Computed values

According to HSE, Sc<sub>4</sub>CoCu<sub>3</sub> (P4/mmm) has a cell volume per atom of 17 Å^3/atom.

At the r²SCAN level, Pd<sub>9</sub>NiAg<sub>2</sub> (P4/mmm) (remark: doubtful) shows a cell volume per atom of 15 Å^3/atom.

According to r²SCAN, Sc5Sb (Cmmm) (at 2 GPa) has a cell volume per atom of 23 Å^3/atom.

According to GGA-PBEsol, Rh<sub>6</sub>PdCu (C2/m) (under biaxial strain of +1.5% in the (001) plane) has a cell volume per atom of 14 Å^3/atom.

According to r²SCAN, Au4Zn2Al (I4/mmm) has a cell volume per atom of 17 Å^3/atom.

According to GFN1-xTB (tight binding), ZrTi7N4 (Amm2) (+1.6% uniaxial strain along [100]) has a cell volume per atom of 12 Å^3/atom.

At the MACE-MPA-0+D3(BJ) (machine-learned potential) level, NpO<sub>2</sub>F<sub>2</sub> (R-3m) (+1% uniaxial deformation along [11-20]) shows a cell volume per atom of 16 Å^3/atom.

At the r²SCAN level, KRbU2O6 (Fm-3m) (+3% uniaxial strain along [111]) shows a cell volume per atom of 16 Å^3/atom.